An interstitial S atom in TiSi (No. 62) (P_H₂S = P_H₂ = 1 bar, solid solution only, compounds not considered) was studied in r²SCAN+rVV10 on rescaled r²SCAN geometries (remark: not checked against measurements), where its common logarithm of the equilibrium S-to-host atom ratio in solid solution at 100 °C equals -44.1, its common logarithm of the equilibrium S-to-host atom ratio in solid solution at 400 °C equals -25.8 and its common logarithm of the equilibrium S-to-host atom ratio in solid solution at 800 °C equals -17.2.